Computed values

HSE06 run on monoclinic HfO2 [P21/c], substitutional tungsten on the hafnium site, spin state with total moment 2 μB for defect charge -2 and 1 μB for defect charge -3, metastable form of the defect at charge -3 (remark: one charge is never the lowest (negative U); the same atoms are lower as another defect; one charge would lose its carrier to a band; such energies were too low in their lab check) finished: vertical electron photoionization energy of the defect in charge state -3 = 1.05 eV